Computed values

r²SCAN+rVV10//rev-vdW-DF2 run on dissociation of adsorbed CH3CH2I into adsorbed CH3CHI and H on C2H5-precovered Ru(0001) (4.9 C2H5 per nm²), A = 1.02 nm² (remark: the same calculation in rev-vdW-DF2 missed its lab check on clean surfaces' barriers; the layer has a lower arrangement that the search missed; the barrier may be too high, as the path starts above the reactants' lowest state; the layer rearranges into a higher form than its reference, and a lower one may exist; the search may have missed a lower arrangement of the layer; a reactant or product has no intact minimum; the clean surface's value is doubtful) finished: energy of the transition state less that on the clean surface, both relative to the gas = 1.97 eV
r²SCAN+rVV10//rev-vdW-DF2 run on surface reaction N2O* → N2* + O* over Rh(111) at a Me-amd coverage of 2.5 per nm², 1.57 nm² cell, Me-amd: N,N'-dimethylacetamidinate (remark: the same calculation in rev-vdW-DF2 missed its lab check on clean surfaces' barriers; the slab's lower magnetic state isn't used; the clean surface's cell may differ in width) finished: energy of the transition state less that on the clean surface, both relative to the gas = -0.50 eV